Calculated properties

Br2Cl2CuRb2 (P21/c); DFT-PBEsol (remark: doubtful: the k-mesh, or the interpolation on it, may be too coarse); maximum site-projected spin moment: 0.000 μB
Bi2Ca3Sb (P63/mcm); MACE-MPA-0 (machine-learned potential); bulk modulus K: 37 GPa
C5Ti3WZr (R3m), Nb_Zr defect, sublattice concentration 1/4; r²SCAN+rVV10; average DOS within approximately ±0.4 eV of the Fermi level: 0.259 states/eV per atom
Mg5VO6 (C2/m); DFT-HSE06; lattice parameter a: 5.172 angstrom; lattice parameter b: 8.962 angstrom; cell length c: 5.171 angstrom
NWZr (P4/nmm), F_N defect, sublattice concentration 1/8; r²SCAN+SOC; ΔE_sub: 0.6 eV
MoO4Zn (C2/m), N_O defect (site 3 of 5), sublattice concentration 1/16; BEEF-vdW; net μ_spin per cell: 0.999 μB; maximum site-projected spin moment: 0.570 μB
211 MAX phase AlCTi2, Sc_Ti defect, 25% Sc substitution; DFT (LDA); average DOS within approximately ±0.4 eV of the Fermi level: 0.534 states/eV per atom
Co2Ga3La3 (C2/m); MACE-MPA-0 (machine-learned potential); enthalpy of formation: -0.5 eV per atom
As2LaZn, (100)-oriented slab, ~8 Å thick, indexed on the ordered crystal's axes; DFT-r2SCAN; work function φ: 3.9 eV
Rh4SbSn3Sr2 (P-4m2), neutral V_Rh defect (site 1 of 3), 30-atom supercell, elemental reference states; DFT-HSE06 (remark: doubtful: it includes the strain energy of another functional's geometry); formation energy E_f: 1.3 eV
wurtzite BeO (P63mc); DFT-HSE06; lattice parameter a: 2.688 angstrom; cell length c: 4.363 angstrom; vs measured: a = 2.696, c = 4.379 Å (wurtzite)
4Hb-S2Ta, Pt_Ta defect (site 1 of 2), sublattice concentration 1/12; vdW-DF-C09; average DOS within approximately ±0.4 eV of the Fermi level: 0.492 states/eV per atom
YSb4Te7 (P-3m1), Sn substituting for Sb (3-fold site), 1 in 12; HSE06+D3(BJ); average DOS within approximately ±0.4 eV of the Fermi level: 0.335 states/eV per atom
MoNTa (P4/nmm), Na_Ta defect, sublattice concentration 1/8; DFT-PBEsol; average DOS within approximately ±0.4 eV of the Fermi level: 0.336 states/eV per atom
AgAs2 (P21/c), Cd substituting for Ag, 1 in 8; DFT-PBEsol; calculated energy gap between occupied and unoccupied states: 0.000 eV
Ba3Se2Po (P-3m1), (10-10) surface, 4.1 Å film; DFT-r2SCAN; surface formation energy: 0.6 J/m^2
(1 0 0) CuGa3Ir4 surface (I4/mmm), slab thickness = 6.4 Å; DFT-HSE06; average DOS within approximately ±0.2 eV of the Fermi level: 0.325 states/eV per atom
AgF6Na2Tl (R3), Sn_Tl defect, sublattice concentration 1/4; DFT-r2SCAN; ΔE_sub: -2.5 eV
CsHg2SeTe3Tl (P1); CAM-B3LYP; calculated energy band gap: 4.3 eV
I2MgS2Sr2 (I4/mmm); DFT-PBEsol; θD from the mean sound velocity: 229.2 K
CoO2Pd delafossite, Be_Co defect, sublattice concentration 1/7; r²SCAN+rVV10; ΔE_sub: -2.0 eV
(11-20) C2Y3 surface (P-3m1), slab thickness = 7.2 Å; SG4; ionisation energy: 2.3 eV
C5Mo2Ti3 (C2/m); DFT-HSE06; calculated energy band gap: 0.0 eV
Mg3S2Se (Cc), neutral V_Mg defect (site 3 of 3), periodic cell with 48 atoms; BLYP; net μ_spin per cell: 2 μB; maximum site-projected spin moment: 0.394 μB